hexagonal ordered W₀.₂₅Mo₀.₇₅Se₂ (#187) by PET-OMAD-S+D3(BJ) (machine-learned potential) → mean atomic volume 19 A^3/atom
orthorhombic W₄TiC₅ (#38) by HSE06 → mean atomic volume 10 A^3/atom
monoclinic ordered Sn₀.₅Ge₀.₅SSe (#5) by PET-OMAD-S (machine-learned potential) (remark: doubtful: it relaxed to a cell whose proportions differ from the given one's by over 8%) → E_form -0.1 eV atom⁻¹
tetragonal Li₂CdPbO₄ (#121) by HSE06 → computed lowest direct band-gap energy E_dir 2.200 eV
triclinic NbN₂F₄ (#2) by r2SCAN+D3(BJ) → mean atomic volume 17 A^3/atom
tetragonal CaPdAuGa₂ (#119) by PBEsol (remark: without LO-TO splitting) → highest-frequency Γ mode without LO–TO splitting 226 1/cm
Sc3In3Ga2N8 (P2/m) by r2SCAN → average distance between Ga and its 6 nearest neighbours 2.203 Å
rhombohedral CrSbF₆ (#148) by PET-OMat-S (machine-learned potential) (remark: without LO-TO splitting) → highest-frequency Γ mode without LO–TO splitting 543 1/cm
BaPdSi3 (I4mm) by HSE06 → mean atomic volume 20 A^3/atom
V2O5 (P-1) by LDA → computed bandgap 1.7 eV; vs lab value: V2O5 (Pmmn): band gap 2.23 eV
Ti4InN2S (P-6m2) by PBEsol+DMFT → largest screened d-shell local moment in the paramagnetic phase 0.122 Bohr magnetons, largest instantaneous d-shell magnetic moment 1.554 Bohr magnetons, QP mass enhancement 1.204
rhombohedral K₄AgCl₅ (#166) by r2SCAN → E_form -1.9 eV atom⁻¹